Q: What does PBEsol ΔSCF on r2SCAN+rVV10 geometries give for a surface Ti atom (bonded to 7 Si, and to N of the adsorbate; 0.1 Å above the adsorbate-free surface's top heavy atom) beside reacted Ti(NEtMe)4 (split into C9H24N3Ti (on Si and Ti) and C3H8N (on Ti)) on bare, unpassivated (001) surface of the C54 polymorph of TiSi2 (0.64 nm⁻² coverage) (remark: its lab check passed, but had no case like this; the thin slab distorts; the surface is metastable, as it has a lower form; other products may be lower)?
A: The E_B(Ti 2p3/2) − E_B(substrate Ti 2p3/2) is 0.54 eV.

Task: estimate the PBEsol ΔSCF on r2SCAN+rVV10 geometries result for a surface Ti atom (bonded to 5 N, and to S of the adsorbate; level with the adsorbate-free surface's top heavy atom) beside reacted SOCl2 (split into OS (on Ti) and 2 × Cl (on Ti)) on bare TiN(100) (coverage 0.86 per nm²) (remark: its lab check passed, but had no case like this; other products may be lower).
Answer: E_B(Ti 2p3/2) − E_B(substrate Ti 2p3/2) 0.19 eV